DFT results

hcp zinc
functional: HSE06+D3, Reuss's bound, as under hydrostatic pressure
B0: 72 GPa
measured: bulk modulus 59.8 GPa (hcp)